Simulation summary

| formula | symmetry | functional | remark | E_f [eV atom⁻¹] |
|---|---|---|---|---|
| Li2MgCdP2 | P-4m2 | DFT (LDA) | doubtful: it includes the strain energy of another functional's geometry | -0.64 |
| GaAl3N3Bi | P3m1 | rVV10 | - | -0.94 |
| Cd3Be2SSe4 | R3m, #160 | DFT-r2SCAN | - | -0.74 |
| B19 NbPt | - | DFT-r2SCAN | - | -0.69 |